{"formula": "Cu", "sg": "Fm-3m", "case": "Mn-Cl pair (Mn on Cu's site and Cl on Cu's site), 108-site supercell, 4.99 Å apart, on lattice sites 5.05 Å apart, sharing 1 host neighbour", "xc": "r2SCAN", "shortest chlorine-copper distance [Å]": 2.49, "off-center displacement of Cl [Å]": 0.08}